Simulation summary

- 3-atom Mo nanocluster on NH<sub>2</sub>- and H-functionalized Si(100)-(2×1) (one of each per dimer, all NH<sub>2</sub> along one edge of the row), lowest energy found, reactions with the surface allowed: rev-vdW-DF2 (remark: the same calculation in r2SCAN+rVV10 missed its lab check; may include a change of the surface itself; an atom lies within the surface; includes the cost of raising sunken adatoms to the surface; it reacts with the surface, and a lower structure may well be missing) E<sub>b</sub>/n relative to isolated adatoms (positive = attractive) 0.86 eV
- pair of neutral Mo and Lu atoms in vacuum, lowest potential curve found, separated-atom asymptote set to zero: scalar-relativistic LDA (remark: not checked against measurements) interaction energy at a separation of 0.35 Å 9981.7 eV, interaction energy at a separation of 0.4 Å 6829.6 eV, interaction energy at a separation of 0.45 Å 4788.9 eV, interaction energy at a separation of 0.5 Å 3371.3 eV, interaction energy at a separation of 0.6 Å 1753.9 eV, interaction energy at a separation of 0.7 Å 988.0 eV
- ZnEt2 adsorbed on GaN(0001), with OH on three in four of the top Ga atoms and H2O on the rest, molecularly adsorbed at 0.95 per nm²: ωB97M-V//r²SCAN+rVV10 (remark: not checked against measurements; the slab has an unscreened polarization field; the surface is metastable, as it has a lower form) adsorption energy, negative when adsorption is favourable -0.59 eV
- the gas-phase dissociative ionization e⁻ + InF(OH)2 → InF(OH)⁺ + OH + 2 e⁻: PBE0-D3(BJ)//ωB97X-D3(BJ) (remark: not checked against measurements) thermodynamic threshold (T = 0 K) 11.66 eV
- thiophene adsorbed on bare β-Mo2N(001), molecularly adsorbed at 0.69 per nm²: r²SCAN+rVV10 (remark: the surface is metastable, as it has a lower form) q<sub>ads</sub> (Bader, net) -0.96 e, Φ(with adsorbate) − Φ(without adsorbate) -0.08 eV
- TiN (100), bare, reaction [C4H9S]* + Ru(EtCp)(dmpd) → dmpd* + [C4H9S]Ru(EtCp) (Ru(EtCp)(dmpd) = (2,4-dimethylpentadienyl)(ethylcyclopentadienyl)ruthenium) at a full inhibitor layer of butanethiol (bound by BuSH → C4H9S* + ½ H2; 5.6 per nm²), less one molecule per cell,, slab cell with a surface area of 1.78 nm²: optB88-vdW//r²SCAN+rVV10 (remark: not checked against measurements; from a constrained structure, not a true saddle; the reference layer relaxed to a lower form) apparent activation energy relative to the separated reactants 5.10 eV
- oxygen vacancy in amorphous mixed In–Ga oxide, metal ratio In:Ga = 1:2, number of atoms: 180, sample index: 2: HSE06 + transition-state theory with r²SCAN prefactors (remark: a learned potential made the glass; not checked against measurements; corrected for the glass's own relaxation) effective activation energy of defect diffusion, charge state +2, 100 to 400 °C 1.52 eV, log10 D<sub>0</sub> (cm²/s), q = +2, 100–400 °C -1.4
- h-BN (P63/mmc), interstitial H, at the measured lattice, charge 0, spin 1/2, about C3v symmetry, nucleus: B with 1 H at 1.37 Å and 3 N at 1.48 Å, 1.37 Å from the atom with the most spin: r²SCAN on HSE06 geometries (remark: this charge is never the stable one; in a test radical the isotropic part was over 25% off the all-electron value) ¹¹B isotropic HFCC -27.2 MHz, ¹¹B anisotropic hyperfine constant b (A∥ = a + 2b) 8.05 MHz
- amorphous SiO<sub>2</sub> bearing 4.1 Si-CH<sub>3</sub> per nm², with adsorbed C<sub>2</sub>H<sub>4</sub>, coverage 0.69 per nm², reacted: C3H7 (with CH3 from the surface, on Si): ωB97M-V//r²SCAN+rVV10 (remark: not checked against measurements; one small patch, and a learned potential made the glass; other products may be lower) reactive adsorption energy relative to the gas-phase molecule (negative = exothermic) -1.20 eV
- amorphous InGaZnO4 (cooled at 270 K/ps), O atom (bonded to 1 In, 1 Ga and 1 Zn; 3.15 Å from the defect) at an O vacancy (charge 0; the missing O was bonded to 2 In and 2 Zn; nearest metals In at 1.4 Å, Zn at 2.0 Å, Zn at 2.0 Å, Zn at 3.3 Å and Ga at 3.3 Å): r²SCAN (remark: not checked against measurements; a learned potential made the glass; the structure isn't a minimum in HSE06; includes a lasting rearrangement of the glass; with the core hole its sign may differ) initial-state O 1s core-level binding energy shift relative to the O average in the defect-free film 0.01 eV, defect-induced initial-state shift in the O 1s binding energy of the same atom 0.10 eV
- clean RuAl(110) slab, C atom (in C4H4S; bonded to H and 2 C, and to Al and Ru of the surface) of reacted thiophene (rearranged), surface concentration Γ = 1.00 nm⁻²: r²SCAN on r²SCAN+rVV10 geometries (remark: other products may be lower) Bader atomic charge q(C) in the electronic ground state -0.39 e, Bader charge on core-ionised C, counting the hole's positive charge -1.20 e, Bader electrons gained by the adsorbate upon core-hole creation (overestimates the charge transfer) 0.86
- amorphous InGaZnO_x (In/Ga/Zn molar ratio 1/1/2), O atom (neighbours Ga at 1.84 Å (which has 4 O), Zn at 1.86 Å (3 O), Zn at 1.95 Å (4 O); 3.68 Å from the defect) at an O vacancy holding one H (charge 0; as H on metal; the missing O was bonded to 1 In, 1 Ga and 2 Zn; nearest metals Ga at 1.8 Å, Zn at 2.3 Å, In at 2.5 Å, Zn at 2.5 Å and Ga at 3.4 Å): LAK on r²SCAN geometries (remark: a learned potential made the glass; this form is never the stable one in HSE06) local s spin magnetization inside the PAW sphere 0.005 electrons, p component of the local spin magnetization in the PAW sphere 0.074 electrons
- amorphous InGaZnO_x (In/Ga/Zn molar ratio 5/1/6), O atom (neighbours In at 2.13 Å (which has 6 O), In at 2.17 Å (5 O), In at 2.18 Å (5 O), In at 2.23 Å (6 O)), pristine, quenched model 1, 1 eV broadening, energies calibrated against the measured ZnO peak: LAK with a full core hole on r²SCAN geometries (remark: not checked against measurements; a learned potential made the glass) O K-edge XAS peak cross-section (1st of 2 peaks) 0.95 Mb, oxygen K-edge photoabsorption cross section at peak 2 of 2 0.89 Mb
- step in which adsorbed TiI4 and adsorbed SiCl3 react to give adsorbed TiI3 and adsorbed SiCl3I on Si-terminated C54-TiSi2(111): optB88-vdW//rev-vdW-DF2 (remark: this method puts whole depositions too far uphill) ΔE<sub>rxn</sub> (species adsorbed separately) 0.46 eV
- step in which adsorbed Mo(C<sub>2</sub>H<sub>5</sub>)F<sub>4</sub> and adsorbed H react to give adsorbed MoF<sub>4</sub> and adsorbed C<sub>2</sub>H<sub>6</sub> on Mo(110): optB88-vdW//rev-vdW-DF2 (remark: the same calculation in rev-vdW-DF2 missed its lab check) energy barrier measured from the isolated adsorbed reactants 1.03 eV
- pristine β-Si<sub>3</sub>N<sub>4</sub>(0001), Cl atom (bonded to Hf, and to Si of the surface; one of 3 alike) of intact adsorbed HfCl4, surface concentration Γ = 0.67 nm⁻²: r²SCAN on r²SCAN+rVV10 geometries (remark: the surface is metastable, as it has a lower form; partly dissociated, with a bond stretched by over 18%) Bader atomic charge q(Cl) in the electronic ground state -0.73 e, Bader charge on core-ionised Cl, counting the hole's positive charge -0.02 e, Bader electrons gained by the adsorbate upon core-hole creation (overestimates the charge transfer) 0.26
- pair of neutral H and V atoms in vacuum, lowest potential curve found, separated-atom asymptote set to zero: scalar-relativistic LDA (remark: not checked against measurements) interaction energy at a separation of 0.6 Å 36.82 eV, interaction energy at a separation of 0.7 Å 21.29 eV, interaction energy at a separation of 0.8 Å 12.30 eV, interaction energy at a separation of 0.9 Å 6.729 eV, interaction energy at a separation of 1 Å 3.115 eV, interaction energy at a separation of 1.1 Å 0.730 eV
- polar orthorhombic (Pca21) HfO2 with Ce on 6.25% of the cation sites, with the dopants filling adjacent cation planes in turn, normal to the polar phase's b axis, stress-free, Hf30Ce2O64 cell: r²SCAN+rVV10 density (ρ) 10.285 g/cc, effective polar phonon frequency ω<sub>eff</sub> 303 1/cm
- amorphous InGaZnO_x (In/Ga/Zn molar ratio 1/1/4), Zn atom (bonded to 4 O; 3.37 Å from the defect) at interstitial H (charge +1; as a hydroxyl; nearest metals Zn at 2.3 Å, Zn at 2.4 Å, Zn at 2.4 Å, Zn at 2.6 Å and Zn at 2.7 Å): r²SCAN (remark: such values missed their lab check; a learned potential made the glass; includes a lasting rearrangement of the glass) zinc-67 quadrupolar coupling C_Q 42.5 MHz, asymmetry η<sub>Q</sub> of the quadrupole coupling tensor 0.26
- a single Zn adatom on bare monoclinic ZrO2(-111): transition-state theory on rev-vdW-DF2 with r²SCAN+rVV10's prefactor (remark: the same calculation in r2SCAN+rVV10 missed its lab check on barriers; the prefactor is assumed, and may be tenfold off; only a scale, as the barrier is under 3 kT) adatom hop rate per path along the second-easiest diffusion direction at 250 °C 1.9e+12 s⁻¹, adatom hop rate per path along the second-easiest diffusion direction at 400 °C 3.2e+12 s⁻¹
- an isolated pair of neutral Co and Sn atoms, lowest electronic state found, spin-unrestricted: scalar-relativistic r²SCAN net unpaired electron count at an internuclear distance of 1.4 Å 1, net unpaired electron count at an internuclear distance of 1.5 Å 1, net unpaired electron count at an internuclear distance of 1.6 Å 1
- CaPtGe<sub>2</sub> (No. 71), crystal structure from r²SCAN, cell edges a, b, c in order of increasing length: HSE06 + Boltzmann transport with a constant relaxation time (remark: the same calculation in r2SCAN missed its lab check on Hall coefficients for a constant mean free path; a component's sign depends on the scattering that is assumed; so anisotropic that a polycrystal's value can lie far from the mean) ordinary low-field Hall coefficient R<sub>H</sub> for B ∥ a at 295 K (negative for electrons) -1.34 ×10⁻¹⁰ m³/C, ordinary Hall effect (OHE) coefficient in a weak b-axis magnetic field at 295 K (negative for electrons) 1.89 ×10⁻¹⁰ m³/C, R<sub>H</sub> (ordinary, B → 0, B ∥ c, T = 295 K, negative if electron-like) 1.45 ×10⁻¹⁰ m³/C, ordinary Hall coefficient R<sub>0</sub> in the weak-field limit at 295 K, averaged over directions (negative for electron-like carriers) 0.663 ×10⁻¹⁰ m³/C
- decomposition of surface-bound RuCl<sub>2</sub> to surface-bound RuCl and chlorine adatom on Ru(0001): r²SCAN+rVV10//rev-vdW-DF2 (remark: the same calculation in rev-vdW-DF2 missed its lab check) activation energy from the adsorbed reactant 0.32 eV
- amorphous In-Zn oxide (In:Zn = 1:5), O atom (bonded to 1 In and 2 Zn; 3.36 Å from the defect) at an O vacancy holding one H (charge +1; as H on metal; the missing O was bonded to 3 In; nearest metals In at 2.1 Å, In at 2.2 Å, In at 2.9 Å, In at 3.5 Å and Zn at 3.6 Å): HSE06 on r²SCAN geometries (remark: such values missed their lab check; a learned potential made the glass) ¹⁷O QCC (C_Q) 3.41 MHz